## Al(Me-amd)Cl adsorbed on Al-terminated NiAl(100), Me-amd: N,N'-dimethylacetamidinate
optB88-vdW//rev-vdW-DF2 results
remark: the same calculation in rev-vdW-DF2 missed its lab check
formation energy (against Al(s), CH4(g), NH3(g), HCl(g) and H2(g)): -1.02 eV

## In-Ga-Zn oxide (amorphous, 1:4:1 metal atomic ratio), O atom (neighbours Ga at 1.82 Å (which has 4 O), Ga at 1.87 Å (5 O), Zn at 1.94 Å (4 O)), defect-free quenched configuration #6
r2SCAN results
remark: not checked against measurements; a learned potential made the glass
initial-state O 1s binding-energy shift (relative to its element's mean in the defect-free film): -0.30 eV

## In2O3 with an amorphous structure, In atom (bonded to 5 O; 2.95 Å from the defect) at an O vacancy holding one H (charge +1; as H on metal; the missing O was bonded to 4 In; nearest metals In at 2.0 Å, In at 2.1 Å, In at 2.2 Å, In at 2.9 Å and In at 3.5 Å)
HSE06 on r2SCAN geometries results
remark: such values missed their lab check, which had only other elements; a learned potential made the glass
quadrupole coupling C_Q of ¹¹⁵In: -384 MHz

## SiO2 on (110)-oriented Si, Si atom (bonded to 1 H at 1.49 Å and 3 Si at 2.35 to 2.38 Å; 4.2 Å from the defect's centre; 0.9 Å into the Si from the interface) at interstitial H (charge +1; 0.1 Å into the amorphous SiO2 from the interface) in a stack
PBEsol ΔSCF on HSE06 geometries results
remark: atoms' shifts narrowly missed their lab check; one small model of the interface; atoms move off their sites; the frozen core made Si's shifts 12% too large in test molecules
core-level Si 2p binding-energy shift (relative to the mean line inside the Si without the defect): 0.35 eV
initial-state part of the Si 2p shift (relative to the mean line inside the Si without the defect): 0.07 eV
final-state (screening) part of the Si 2p shift (relative to the mean line inside the Si without the defect): 0.28 eV

## monoclinic HfO2 (space group P2_1/c), interstitial Rh atom (Rh_i), charge +2, spin 1/2, about Ci symmetry, nucleus: Hf with 7 O at 2.04 to 2.24 Å, 7.03 Å from the atom with the most spin, mean of 2 alike
DD-PBE0 on HSE06 geometries results
remark: hardly checked against measurements for such a metal; the isotropic part lacks core polarization
isotropic ¹⁷⁷Hf hyperfine coupling a: 1.73 MHz
axial ¹⁷⁷Hf hyperfine coupling b (A∥ = a + 2b): 0.10 MHz

## substitutional Pd on the Rh site 3.3 Å below the Si-terminated (011) surface of MnP-type RhSi, indexed with b < a < c
rev-vdW-DF2 results
height of Pd above the clean surface's top atoms: -3.28 Å
displacement of Pd from the lattice site: 0.05 Å
distance from Pd to the nearest Si: 2.44 Å
distance from Pd to the nearest Rh: 2.82 Å
Bader charge of Pd: -0.62 e
largest displacement of a host atom: 0.10 Å

## Si2Cl6* scission to SiCl2SiCl3* + Cl* over Ni-terminated δ-phase Ni2Si (100) (lattice axes b < a < c) carrying 1.9 preadsorbed CH2CHCH2 per nm², cell cross-section 1.05 nm^2
r2SCAN+rVV10//rev-vdW-DF2 results
remark: the same calculation in rev-vdW-DF2 missed its lab check on clean surfaces' barriers; the saddle is mainly another motion than the bond's breaking
activation barrier from the adsorbed reactant: 0.27 eV

## (10-14) facet of NiCl2, ligand transfer Cl* + HBr → Br* + HCl, which hands Br to a top Ni atom (originally bonded to 5 Cl), 1.44 nm^2 surface supercell
HSE06-D3(BJ)//r2SCAN+rVV10 results
remark: r2SCAN+rVV10 missed its lab check on barriers; the saddle may be that of another motion
activation barrier (from the adsorbed state): 1.34 eV
transition-state energy (relative to the separated reactants): 0.98 eV
reverse barrier (from the adsorbed products): 0.16 eV